Calculated properties

YPt2Sn (P63/mmc) by r²SCAN+rVV10+SOC => DOS within ~0.2 eV of EF 0.415 states/eV per atom
Sr3InO (P63/mmc), (10-10) surface, 12.6 Å film by PBEsol => DOS within ~0.2 eV of EF 0.825 states/eV per atom
PdAu₂Sn₄ (C2/m) by HSE12s => DOS within ~0.2 eV of EF 0.296 states/eV per atom
NbCu2 (I4/mmm), (100) surface, 4.1 Å film by LDA => DOS within ~0.2 eV of EF 0.943 states/eV per atom